Computed values

An In atom (neighbours O at 2.08, 2.09, 2.18, 2.21 and 2.23 Å; nearest metal Ga at 3.08 Å; 4.6 Å from the defect) at an O vacancy (charge +1; the missing O was bonded to 1 In, 1 Ga and 1 Zn; nearest metals Ga at 1.7 Å, Zn at 2.1 Å, In at 2.4 Å, Zn at 3.0 Å and Ga at 3.5 Å) in non-crystalline InGaZnO₄ was studied in LAK on r2SCAN geometries (remark: a learned potential made the glass; this form is never the stable one in HSE06), where its net s spin on the atom (in its PAW sphere) equals 0.001 electrons, its net p spin on the atom (in its PAW sphere) equals 0.001 electrons and its net d spin on the atom (in its PAW sphere) equals 0.001 electrons. Within optB88-vdW//r2SCAN+rVV10, the reaction [C2H3O2]* + Mo(C6H6)2 → [C2H3O2]Mo(C6H6)* + C6H6 at a full inhibitor layer of acetic acid (bound by AcOH + OH* → C2H3O2* + H2O; 3.4 per nm²), less one molecule per cell, on a-SiO₂ (4.1 OH/nm²) (1.45 nm² supercell) (remark: not checked against measurements; from a constrained structure, not a true saddle; one patch of a glass that a learned potential made; the slab has a lower form) is found to have an activation barrier (from the adsorbed state) of 1.59 eV.